crystal	space group	case	method	result	measured
chalcopyrite AgInSe2	I-42d	-	r2SCAN+rVV10	largest eigenvalue of κ_lat (r2SCAN, phonon BTE, T = 300 K) 0.59 W/(m K)	-
LaPt3Si	P4mm	-	anisotropic Eliashberg theory in r2SCAN	Tc (anisotropic Eliashberg, r2SCAN) 1.7 K	superconducting temperature = 0.6 K
Rb3CuO2	P41212	-	r2SCAN+U	modulus of rigidity (G) 11 GPa; Young modulus 28 GPa	-
NaClO4	Pnma	-	HSE	computed E_gap 7.66 eV	-
Rh3Ge5	P21/c	-	r²SCAN	magnetization M 0.00 μB per atom	-
Sc4Zr3O12	P-1	temperature: 300, mass of: Sc, mass: 91.2	Boltzmann equation in the hybrid HSE06, with Sc's mass set to 91.2	proportion of lattice thermal conductivity due to interband phonon tunnelling at 300 K (Boltzmann transport, HSE06, modified mass for one element) 27.24 %; 4ph share of the total scattering rate of heat-carrying phonons at 300 K (HSE06 phonon BTE, mass substitution on one element) 13.1 %; phonon mean free path at 50% cumulative lattice thermal conductivity at 300 K (BTE, HSE06, one element's mass changed) 42.3 nm; a-axis lattice thermal conductivity at 300 K (BTE, HSE06, atomic mass of one element modified) 2.99 W/(m K); HSE06 phonon thermal conductivity in the b direction at 300 K from Boltzmann transport theory with one element's mass artificially altered 3.36 W/(m K); lattice thermal conductivity along the c axis at 300 K (BTE, HSE06) with the atomic mass of one element altered 3.11 W/(m K)	-
ordered Cd0.8Zn0.2S	Cmc21	-	r2SCAN+rVV10	computed smallest direct band-gap energy Eg,dir 1.77 eV	-
HfTiC2	R-3m	-	r²SCAN	phonon-limited resistivity at 300 K along the most conductive direction (r2SCAN) 13.00 μΩ-cm; resistivity ratio of the least conductive to the most conductive direction at the r2SCAN level 1.10; phonon-limited resistivity at 77 K from the Ziman formula (r2SCAN) 0.78 μΩ-cm; phonon-limited (1/ρ)(dρ/dT) at T = 300 K from r2SCAN 0.518 % per K; Drude relaxation time at 300 K (r2SCAN) 25.0 fs; Drude plasma frequency calculated with r2SCAN 3.76 eV	-
Ti2Ge	P63/mmc	-	r2SCAN+rVV10	modulus of rigidity (G) 86 GPa; Young modulus 214 GPa	-
SrZr5O11	P21/c	-	r2SCANh	magnetization M 0.00 μB per atom	-
Lu3AlO6	R-3	(21-31) slab	r²SCAN	valence band maximum below the vacuum level 5.41 eV	-
Fe9Ir3B4	Pm	-	GGA-PBEsol	mean spin polarisation of the phonon-limited current 56 %; max. current spin polarization P_max over all directions (e–ph scattering only) 84 %; magnitude of the mean phonon-limited current spin polarization 56 %; phonon-limited resistivity along the most conductive direction at 300 K 76.38 μΩ-cm	-
Mn3Al2B2	Cmmm	(150) surface	r²SCAN	E_vac − EF 4.94 eV	-
ordered Mg0.5Cd0.5GeP2	I-4	-	HSEsol	magnetization M 0.00 μB per atom	-
ordered Hg0.75Cd0.25Te	P-43m	-	r2SCAN+rVV10, harmonic	r2SCAN frequency of the softest cell-doubling mode (imaginary shown as negative) 16 cm^-1; r2SCAN maximum zone-center phonon frequency without the nonanalytic correction 146 cm^-1; minimum optical phonon frequency at q = 0 (r2SCAN, imaginary given as negative) 10 cm^-1; centre of gravity of the r²SCAN vibrational density of states 88 cm^-1; phonon zero-point energy computed with the r2SCAN functional 16.3 meV per atom; high-to-low edge ratio of the lowest-lying vibrational band gap at the r2SCAN level (1 if no gap opens) 1.2	-
Sc4SbS3	R-3m	-	r2SCAN+rVV10	bulk modulus 97 GPa	-